Computed values

formula, measured, method, ΔEf [eV/atom]
phenacite-type Li2MoO4, formation enthalpy -1521 kJ/mol (hexagonal), vdW-DF-cx, -2.22
NaCl-type CsH, formation enthalpy -49.3 kJ/mol, vdW-DF-cx, -0.26